crystal  symmetry  method  mixing energy relative to ScRhTe and YRhTe in the F-43m structure [meV per atom]
YScRh2Te2  P-4m2, no. 115  r2SCAN  9.689